First-principles data

Stillinger-Weber (force field) gives Hg3ZnSe4 (space group R3m) (+1% biaxial strain in the (11-20) plane) a lowest zone-center optical phonon frequency (negative if imaginary) of 30.43 cm^-1.

SevenNet-l3i5 (machine-learned potential) predicts that Au3Ag2 (space group C2/m) ((001) biaxial strain, ε = +2.4%) has a lowest zone-center optical phonon frequency (negative if imaginary) of 56.23 cm^-1.

r²SCAN predicts that Hg7Se6Te (space group R3m) (at 0.5 GPa) has a lowest zone-center optical phonon frequency (negative if imaginary) of 12.41 cm^-1.

PBEsol gives Cd2SnPbPSb3 (space group P1) a lowest zone-center optical phonon frequency (negative if imaginary) of 31.10 cm^-1.

EAM (force field) predicts that AuCu (space group I41/amd) has a lowest zone-center optical phonon frequency (negative if imaginary) of 100.5 cm^-1.

r²SCAN gives SrSnV2O8 (space group P-3m1) a lowest zone-center optical phonon frequency (negative if imaginary) of -44.75 cm^-1, an orientationally averaged electronic relative permittivity ε_r,∞ of 3.434, a static refractive index n(0) averaged over directions of 1.853 and an optical birefringence (extraordinary minus ordinary) of -0.064.

PET-MAD-S 1.6 (machine-learned potential) gives Zn4SeSPo2 (space group I-4) (+3% uniaxial strain along [110], other dimensions held) a lowest zone-center optical phonon frequency (negative if imaginary) of 53.75 cm^-1.

r²SCAN predicts that La2CuAsS5 (space group Ima2) has a lowest zone-center optical phonon frequency (negative if imaginary) of 15.94 cm^-1.

PBEsol predicts that Na2LiAg3C6 (space group R32) (+1.5% uniaxial strain along [11-20]) has a lowest zone-center optical phonon frequency (negative if imaginary) of 33.59 cm^-1, an orientationally averaged electronic relative permittivity ε_r,∞ of 3.831 and a static refractive index n(0) averaged over directions of 1.957.

PBEsol predicts that Zn2Hg4Se5Te (space group P3m1) ((10-10) biaxial strain, ε = +1%) has a lowest zone-center optical phonon frequency (negative if imaginary) of 17.24 cm^-1.

PET-OMAD-S (machine-learned potential) gives SrAgZn2Ga (space group Imm2) a lowest zone-center optical phonon frequency (negative if imaginary) of 52.55 cm^-1.

r2SCAN+D3(BJ) predicts that Hf2TiS5Se (space group Cm) has a lowest zone-center optical phonon frequency (negative if imaginary) of 40.78 cm^-1.

PBEsol gives ZrFe4Au (space group F-43m) (-1.5% biaxial (001) strain at constant perpendicular cell length) a lowest zone-center optical phonon frequency (negative if imaginary) of 130.8 cm^-1.

PET-OMAD-S (machine-learned potential) gives LaCuO3 (space group R-3c) ((10-10) biaxial strain, ε = -1.5%) a lowest zone-center optical phonon frequency (negative if imaginary) of 90.00 cm^-1.

SG4 gives Na2InPS4 (space group I-42m) a lowest zone-center optical phonon frequency (negative if imaginary) of 13.91 cm^-1, an orientationally averaged electronic relative permittivity ε_r,∞ of 5.650, a static refractive index n(0) averaged over directions of 2.377 and an optical birefringence (extraordinary minus ordinary) of 0.228.

HSE06 gives CuSnBi (space group P63mc) (external pressure of 2 GPa) (remark: doubtful: it relaxed to a cell whose proportions differ from the given one's by over 8%) a lowest zone-center optical phonon frequency (negative if imaginary) of 38.84 cm^-1.

PBEsol predicts that Al2AsSb (space group Pmn21) has a lowest zone-center optical phonon frequency (negative if imaginary) of 57.92 cm^-1.

rVV10 predicts that Te4Sb3AsSe2 (space group Cm) has a lowest zone-center optical phonon frequency (negative if imaginary) of 38.81 cm^-1.

PBEsol predicts that Ba2Pt2Zn (space group Immm) has a lowest zone-center optical phonon frequency (negative if imaginary) of 67.37 cm^-1, an e-ph coupling constant of 0.484 and an electron mean free path λ (300 K) of 5.327 nm.

PBEsol predicts that LaTiPt2Ga (space group I-4m2) has a lowest zone-center optical phonon frequency (negative if imaginary) of 84.94 cm^-1, an ab-plane electron-phonon resistivity at 300 K of 47.04 μΩ cm, a phonon-induced electrical resistivity in the c direction at 300 K of 211.8 μΩ cm, an e-ph coupling constant of 0.489 and an electron mean free path λ (300 K) of 2.890 nm.

PBEsol gives antiperovskite Sc3InN (ε = -3% along [111], all other strain components zero) a lowest zone-center optical phonon frequency (negative if imaginary) of 156.0 cm^-1.

SevenNet-l3i5 (machine-learned potential) predicts that YTlGeI6 (space group P312) has a lowest zone-center optical phonon frequency (negative if imaginary) of 19.83 cm^-1.

HSE06 predicts that delta-AuSn (ε = +1% along [0001], all other strain components zero) has a lowest zone-center optical phonon frequency (negative if imaginary) of 51.74 cm^-1.

HSE06 predicts that TiTaNbAl5 (space group P4/mmm) has a lowest zone-center optical phonon frequency (negative if imaginary) of 139.8 cm^-1.

HSE06 predicts that VTiSiC3 (space group P3m1) (at 1.5 GPa) has a lowest zone-center optical phonon frequency (negative if imaginary) of 111.3 cm^-1.

r²SCAN gives Ag5BiF8 (space group C2/m) a lowest zone-center optical phonon frequency (negative if imaginary) of -44.15 cm^-1, an orientationally averaged electronic relative permittivity ε_r,∞ of 3.314 and a static refractive index n(0) averaged over directions of 1.821.

AM05 gives MoIr2Al (space group P4/mmm) a lowest zone-center optical phonon frequency (negative if imaginary) of 117.2 cm^-1.

MACE-MPA-0 (machine-learned potential) predicts that RbKO6 (space group C2/m) (remark: doubtful: it relaxed to a cell whose proportions differ from the given one's by over 8%) has a lowest zone-center optical phonon frequency (negative if imaginary) of -46.28 cm^-1.

MACE-MPA-0 (machine-learned potential) predicts that CoNi2Ga (space group P4/mmm) (uniaxial strain ε = -3% along [001]) has a lowest zone-center optical phonon frequency (negative if imaginary) of 153.7 cm^-1.

PBE0+SOC predicts that Cs2CaH2F2 (space group I4/mmm) has a lowest zone-center optical phonon frequency (negative if imaginary) of 50.08 cm^-1.

r²SCAN gives Ag2ZnSiSSe3 (space group Cm) (-2.4% biaxial strain in the (100) plane, other dimensions held) a lowest zone-center optical phonon frequency (negative if imaginary) of 35.03 cm^-1.

PBEsol gives barium zirconate (space group I4/mcm) (shear strain of +1.5% between the [110] and [001] directions) a lowest zone-center optical phonon frequency (negative if imaginary) of 29.12 cm^-1, an orientationally averaged electronic relative permittivity ε_r,∞ of 4.944 and a static refractive index n(0) averaged over directions of 2.224. When unstrained BaZrO3 (Pm-3m) is measured, the electronic permittivity is 4.